Calculated properties

ZnF2(101), reaction Zn* + 2 F* + 2 Sn(acac)2(g) → Zn vacancy + Zn(acac)2(g) + 2 SnF(acac)(g) at a top Zn atom (originally bonded to 5 F), 1.32 nm² cell
functional: rev-vdW-DF2//r2SCAN+rVV10
remark: r2SCAN+rVV10 missed its lab check on which materials etch
overall reaction energy, normalized per atom removed: 1.68 eV

HCOOH* → HCOO* + H* on Rh(111) precovered with 3.0 CH2CHCH2/nm², slab area 1.01 × 10⁻¹⁴ cm² per cell
functional: harmonic transition-state theory on rev-vdW-DF2
remark: this method missed its lab check on clean surfaces' barriers
200 °C forward rate constant, log10(k/s⁻¹): 12.6
300 °C forward rate constant, log10(k/s⁻¹): 12.7
400 °C forward rate constant, log10(k/s⁻¹): 12.8
log10 of the site-normalized backward rate constant in s⁻¹ at unit coverages, 300 °C: 5.7

C (Fd-3m), interstitial Ni, neutral
functional: PBEsol (partly with r2SCAN force constants) + T-matrix
remark: not checked against measurements; from a small supercell, whose images affect the defect strongly
first (lowest) phonon-scattering resonance frequency, from phase shifts, whether sharp or broad: 3.7 THz

A-type La2O3, Cu-for-La substitution (Cu(La)), charge +1, spin 1/2, about C1 symmetry, nucleus: O with 4 La at 2.37 to 2.45 Å, 2.92 Å from the atom with the most spin
functional: HSE
remark: a lower, rearranged state exists
Np↑ − Np↓ in the atom's PAW sphere: 0.025 electrons

interstitial hydrogen just below the Si/Ti-terminated (210) surface of TiSi, axes b < c < a, 1.0 H atoms/nm², most stable site up to 2.15 Å deep
functional: rev-vdW-DF2
maximum host-atom displacement: 0.08 angstrom
host-lattice strain energy: 0.06 eV

OH-terminated α-cristobalite SiO2(101) with 4.9 OH nm⁻² as single silanols, reaction O-NbF4* + H2O → O-NbF3(OH)* + HF (co-reactant's ligand exchange; following O-H* + NbF5 → O-NbF4* + HF; the grafted Nb is bonded to one O and one OH of the surface), simulation box cross-sectional area: 1.63 nm2
functional: transition-state theory on HSE06-D3(BJ)//r2SCAN+rVV10 with a ωB97M-V cluster correction
remark: r2SCAN+rVV10 missed its lab check on barriers; the products lie above the transition state
log10 of the first-order rate constant in s⁻¹ for barrier crossing from the adsorbed state at 400 °C: 5.8

freestanding Hf0.5Zr0.5O2 membrane with (-111) faces and 6 cation layers, derived from the monoclinic P21/c polymorph, alternating Hf/Zr cation planes, unpassivated, 1 Be_Hf + 1 V_O per 44 Å² surface cell, dopants in the top cation layer
functional: one-shot HSE06 on r2SCAN+rVV10 orbitals and geometries
remark: not checked against measurements; the k-mesh can miss a band edge
ionisation potential of the dopant-side surface: 7.79 eV
energy from the valence band maximum to the vacuum level at the far face: 7.54 eV
electron affinity of the surface near the dopants: 2.69 eV
electron affinity of the far surface: 2.44 eV
calculated Eg (counting any surface states): 5.10 eV

phosphorus substituting for nickel at the coincidence interface of NiAl(110) with N-terminated wurtzite-type AlN(000-1), one solute per 0.93 nm² of interface, lattice-matched at 8:11 surface cells with a 12.4° twist, mismatch strain of 3.7% and -2.7% taken up by AlN
functional: RPBE
remark: the same calculation in r2SCAN missed its lab check; an idealized interface, with no sites tried inside the AlN; the conductor would break within itself first
Rice-Wang change in work of separation per solute atom, solute on the NiAl fracture surface (negative if embrittling): -0.75 eV

amorphous phase of In-Ga-Zn-O with 1:4:1 cation stoichiometry, Zn atom (bonded to 5 O; to 4 O without the defect; 2.83 Å from the defect) at interstitial H (charge +1; as a hydroxyl; nearest metals Ga at 2.4 Å, Ga at 2.6 Å, In at 2.6 Å, Zn at 2.8 Å and In at 3.3 Å)
functional: r²SCAN
remark: not checked against measurements; a learned potential made the glass; includes a lasting rearrangement of the glass; without the cell's charged background, about 0.2 eV higher per unit of positive charge; with the core hole its sign may differ
Zn 1s BE shift (initial state only) vs. mean Zn BE of the defect-free film: -0.28 eV
Zn 1s BE shift (initial state only, same atom, defective minus pristine): 0.23 eV

hydroxyl-terminated wurtzite ZnO(0001) with bridging OH at a surface density of 5.6 nm⁻², O atom (bonded to C, and to 2 Zn of the surface) of intact adsorbed hexafluoroacetylacetone (enol), adsorption density 0.92 nm⁻²
functional: r2SCAN ΔSCF on r2SCAN+rVV10 geometries
remark: not checked against measurements; the slab has an unscreened polarization field; a bond of the surface opens
ΔEB(O 1s) vs. O bonded to C in gas-phase Hhfac: -4.38 eV
initial-state part of the O 1s shift (relative to O bonded to C in gaseous Hhfac): -2.87 eV
final-state relaxation contribution to the O 1s core-level shift, referenced to O bonded to C in the free Hhfac molecule: -1.51 eV

amorphous SnO2, one H2 molecule, at one cell's lowest site, centred 1.55 Å from the nearest atom of the undisturbed glass, closest contact H to O 2.14 Å
functional: rev-vdW-DF2 on r2SCAN+rVV10 geometries
remark: not checked against measurements; a learned potential made the glass; bonds of the glass change; for the intact gas, which may also react with the glass
gas insertion energy E_ins (w.r.t. the free gas, negative for binding): 0.47 eV

the reaction Ir(Me-amd)(CO)2* + O* → Ir(Me-amd)(CO)* + CO2* on Ir(111) precovered with 7.4 O per nm², 1.61 nm² cell, Me-amd: N,N'-dimethylacetamidinate
functional: harmonic transition-state theory on rev-vdW-DF2
remark: this method missed its lab check on clean surfaces' barriers; the barrier may be too high, as the path starts above the reactants' lowest state; the barrier may be too low, as DFT didn't follow the whole path; DFT didn't follow the whole path; may be too fast, as any rise to the separated fragments isn't counted
lg(kf/s⁻¹) at 200 °C, site-normalised, unit coverages: -3.1
lg(kf/s⁻¹) at 300 °C, site-normalised, unit coverages: -0.1
lg(kf/s⁻¹) at 400 °C, site-normalised, unit coverages: 2.1

4H-SiC, F-for-C substitution next to a vanadium-for-Si substitution, 4H polytype, charge 0, spin 1, on the hexagonal site of Si and the quasi-cubic site of C, about Cs symmetry, nucleus: Si with 4 C at 1.85 to 1.91 Å, 3.09 Å from the atom with the most spin, mean of 2 alike
functional: HSE
remark: the isotropic part lacks core polarization
weakest principal silicon-29 hyperfine coupling: -16.6 MHz
median-magnitude eigenvalue of A(²⁹Si): -17.0 MHz
²⁹Si HF tensor principal value Aii (largest in magnitude): -19.8 MHz

elementary step *SiH2I2 → *SiH2I + *I on Si-terminated C54-TiSi2(111) in the presence of 4.4 preadsorbed CH3CH(CH3)O per nm², slab area 1.36 × 10⁻¹⁴ cm² per cell
functional: harmonic transition-state theory on r2SCAN+rVV10//rev-vdW-DF2
remark: the same calculation in rev-vdW-DF2 missed its lab check on clean surfaces' barriers; the surface itself rearranges; the layer rearranges into a lower form than its reference; an adsorbed state may be short-lived; the layer has a lower arrangement that the search missed; counts from the reactant's rearranged layer; the top may be too high, as its layer is in a higher form than the reactant's; the search may have missed a lower arrangement of the layer; getting through the layer probably has a higher barrier; no saddle, and the path may rise further
200 °C forward rate constant, log10(k/s⁻¹): -2.1
300 °C forward rate constant, log10(k/s⁻¹): 0.3
400 °C forward rate constant, log10(k/s⁻¹): 1.9

reaction Ru(Me-amd)2(CO)2* → Ru(Me-amd)(CO)2* + Me-amd* on Ru(0001) precovered with 5.7 NH per nm², 1.59 nm² cell, Me-amd: N,N'-dimethylacetamidinate
functional: rev-vdW-DF2
d(Ru–N) at the transition state for the bond being cleaved: 3.29 angstrom
imaginary frequency of the transition state (magnitude, rigid slab): 6 cm⁻¹
Q_ads^TS (Bader, net): -1.23 e
ZPE correction to the forward barrier: -0.03 eV

H-terminated Si(100)-(2×1) (one H per dimer atom), one impact of a neutral 50 eV Ar atom, normal incidence, b(H) = 0.35 Å and b(Si) = 0.28 Å, with H 1.4 Å above the top and Si at it, Ts = 0 K, depth counted from the highest atom of the host, positive below
functional: r2SCAN molecular dynamics
remark: one trajectory, not a mean
distance from the projectile to the nearest atom at 23.9 fs: 1.42 angstrom
distance from the projectile to the nearest atom at 34.4 fs: 2.42 angstrom
distance from the projectile to the nearest atom at 97.6 fs: 2.87 angstrom
distance from the projectile to the nearest atom at 192.2 fs: 2.69 angstrom
distance from the projectile to the nearest atom at 242.8 fs: 3.21 angstrom
distance from the projectile to the nearest atom at 311 fs: 3.62 angstrom

LaAlO3 (amorphous), reaction La-O + H2 → La-H + H-O of one molecule with one La-O bond, at a 2.64 Å La–O bond taken as representative, attacked La coordinated to 7 O, leaving O to 2 Al and 1 La at angles of 92° and 113° to the bond, FS
functional: r2SCAN+rVV10
remark: a learned potential made the glass; other bonds change too; the attacked bond doesn't fully break
net charge on the attacked La by Bader partitioning: 2.11 e
net Bader charge on the departing O: -1.50 e
QTAIM charge of the molecule's attacking H atom: -0.71 e
Bader charge q(H) of the transferred atom: 0.62 e

H interstitial near where Al2SiO5 meets the (0001) face of GaN, a-Al2SiO5/GaN(000-1) (N face) interface 2, 2.8 Å into the a-Al2SiO5, 1 O bonded at q = +1, 1 Al bonded at q = -1
functional: TASK
remark: one site in one model; shallow levels aren't counted; its depth differs with its charge
stable charge state at the VBM of GaN: 1 e
equilibrium charge state with EF at the conduction band edge of GaN: -1 e

beta-Ga2O3, C-for-O substitution next to a Ti-for-Ga substitution (C(O)–Ti(Ga)), charge +1, on the O site with 3 Ga at 1.84 to 1.94 Å and the Ga site with 6 O at 1.94 to 2.07 Å, atom: C with 1 O at 1.56 Å, 2 Ga at 1.96 to 1.97 Å and 1 Ti at 2.04 Å, part of the defect
functional: r²SCAN
C Bader charge q (ground state): -0.74 e

freestanding (111)-oriented nonpolar Pbcn HfO2 thin film with a thickness of 5 cation layers, orientation given for a 4.9 × 5.7 × 5.2 Å bulk cell, each surface with 2 NH in place of 2 O per 48 Å²
functional: PBEsol on r2SCAN+rVV10 geometries
remark: not checked against measurements; the bare film is only metastable; it may have no barrier to the lower form; only metastable
energy of reaction of the bare film with NH3 to release H2O, per O replaced by NH (exothermic if negative): 0.972 eV

reaction Al(Me-amd)(C2H5)2* → Al(C2H5)2* + Me-amd* on Al/Cu-terminated η2-CuAl(001) (axes b < c < a), Me-amd: N,N'-dimethylacetamidinate
functional: r2SCAN+rVV10//rev-vdW-DF2
remark: this method puts whole depositions too far uphill
ΔE_rxn (species adsorbed separately): -0.35 eV

CH2CH(CH2)O(a) → CH2CH(CH)O(a) + H(a) on the Pt(111) facet
functional: harmonic transition-state theory on optB88-vdW//rev-vdW-DF2
remark: the same calculation in rev-vdW-DF2 missed its lab check on barriers
200 °C forward rate constant, log10(k/s⁻¹): 2.0
300 °C forward rate constant, log10(k/s⁻¹): 3.9
400 °C forward rate constant, log10(k/s⁻¹): 5.3
log10 of the site-normalized backward rate constant in s⁻¹ at unit coverages, 300 °C: 8.4

free pair of neutral tantalum and lead atoms, lowest-lying state found, central collision (b = 0), energy in the centre-of-mass frame
functional: scalar-relativistic ωB97M-V
remark: not checked against measurements; lacks spin-orbit coupling, which matters here
distance of closest approach at 1 eV: 2.156 angstrom
distance of closest approach at 3 eV: 2.042 angstrom
distance of closest approach at 10 eV: 1.831 angstrom
distance of closest approach at 30 eV: 1.585 angstrom
distance of closest approach at 100 eV: 1.290 angstrom

zinc blende GaP (No. 216), Si-for-Ga substitution next to a Te-for-P substitution (Si(Ga)–Te(P)), charge 0, C3v symmetry, local vibrational mode: the highest of 3, 2-fold degenerate
functional: r²SCAN
vibrational frequency in the harmonic approximation: 462 cm⁻¹
harmonic wavenumber for a supercell of 64 lattice sites with single-k-point sampling: 456 cm⁻¹
wavenumber ν̃ in the harmonic approximation (Si-30 replacing Si-28 on the defect's Si site): 455 cm⁻¹

bare NiAl(110) surface, ordered monolayer of the carboxylic acid C7H5F9O2 (R-COOH → RCOO* + ½ H2, R = 1H,1H,2H,2H-perfluorohexyl), surface density 2.47 molecules per nm², 2 in each cell
functional: optB88-vdW on rev-vdW-DF2 geometries
remark: not checked against measurements
ΔE_rxn per molecule (vs uncoated surface + gas, negative if favourable): -2.22 eV

CaMgSi2O6 (amorphous), one triplet O2 molecule, at one cell's bottleneck, in a ring of 2 Ca, 1 Mg, 4 Si and 7 O atoms, centred 2.2 Å from the nearest atom of the undisturbed glass, closest contact O to O 2.40 Å
functional: PBE0-D3(BJ) on r2SCAN+rVV10 geometries
remark: not checked against measurements; a learned potential made the glass; bonds of the glass change; the search can miss sites where the gas takes an electron or reacts
activation energy of permeability (peak of the lowest-barrier path across the glass, gas-phase reference): 1.55 eV
diffusion activation energy ED (maximum along the most favourable pathway through the glass, measured from the most stable site): 1.71 eV

bilayer of α-In2Se3-type In2S3, top layer fourfold side down and bottom layer fourfold side up, sliding from AcBbA BcCaB to AcBbA CaAbC stacking, biaxial strain ε = +4%, site order: bottom to top, uppercase = anion
functional: r2SCAN+rVV10
remark: not checked against measurements; a change to the β form may be easier than sliding
energy barrier for interlayer sliding: 28.97 meV per unit cell
E_barrier/A for interlayer sliding: 2.068 meV/Å²

fivefold site on the (100) surface of ScF3, reaction Sc(tfac)* + 2 F* → Sc vacancy + ScF2(tfac)(g) (tfac = trifluoroacetylacetonate) at a top Sc atom (originally bonded to 5 F), periodic surface cell, 1.62 nm² in area
functional: rev-vdW-DF2//r2SCAN+rVV10
remark: not checked against measurements; includes a rearrangement of the surface; the vacancy's form may be peculiar to r2SCAN+rVV10
energy to desorb the etch product: 5.13 eV

rhombohedral Al2O3 (No. 167), (01-12) cleavage with Sc replacing Al atoms at the fracture plane, corundum-type structure, 2.05 Sc per nm² or 1 per 2 primitive cells of the plane, neutral cell, cut between atomic planes 1.35 Å apart, with O outermost on both sides
functional: r2SCAN+rVV10 on r2SCAN geometries
remark: not checked against measurements; may depend on the slab's thickness
relaxed ΔW_sep per Sc atom (bulk-to-surface E_seg, negative if embrittling): -1.02 eV
change in relaxed work of separation ΔW_sep/W_sep,0 relative to the pure crystal: -7.6 %
Griffith work of fracture after relaxation (both fracture surfaces together): 4.06 J/m²

a-InGaZnO4 at a low density of 5.24 g/cm³, In atom (neighbours O at 2.11, 2.13, 2.13, 2.16 and 2.21 Å; nearest metal Zn at 3.02 Å; 6.9 Å from the defect) at an O vacancy holding one H (charge 0; as H on metal; the missing O was bonded to 2 Ga and 1 Zn; nearest metals Ga at 1.8 Å, Ga at 1.8 Å, In at 3.0 Å, Zn at 3.1 Å and Zn at 4.0 Å)
functional: r²SCAN
remark: not checked against measurements; a learned potential made the glass; this method's Ga and In couplings were 30 to 70% too small in two measured radicals; the isotropic part lacks core polarization; this form is never the stable one in HSE06
Fermi contact term for ¹¹⁵In: 42.2 MHz
smallest-magnitude principal value of the ¹¹⁵In hyperfine tensor: 41.5 MHz
principal value of A(¹¹⁵In) with the second-largest magnitude: 41.5 MHz
principal ¹¹⁵In hyperfine coupling constant of greatest magnitude: 43.7 MHz

amorphous In-Ga-Zn oxide (In:Ga:Zn = 2:3:1), Ga atom (bonded to 5 O; 2.53 Å from the defect) at interstitial H (charge +1; as a hydroxyl; nearest metals Zn at 2.3 Å, Zn at 2.4 Å, Ga at 2.4 Å, Ga at 2.5 Å and In at 3.0 Å)
functional: r²SCAN
remark: not checked against measurements; a learned potential made the glass; without the cell's charged background, about 0.2 eV higher per unit of positive charge; with the core hole its sign may differ
Ga 1s BE shift (initial state only) vs. mean Ga BE of the defect-free film: 0.06 eV
Ga 1s BE shift (initial state only, same atom, defective minus pristine): 0.23 eV

amorphous phase of In-Ga-Zn-O with 2:1:2 cation stoichiometry, In atom (with a share of the trapped electrons; neighbours O at 2.15, 2.19, 2.20 and 2.57 Å; nearest metal In at 2.93 Å; 1.46 Å from the defect) at an O vacancy (charge 0; the missing O was bonded to 2 In and 1 Ga; nearest metals In at 1.5 Å, In at 2.0 Å, Ga at 2.1 Å, Ga at 3.2 Å and Zn at 3.4 Å)
functional: r2SCAN ΔSCF
remark: not checked against measurements; a learned potential made the glass
ΔEB(In 3d) with respect to the pristine-film In average: -0.25 eV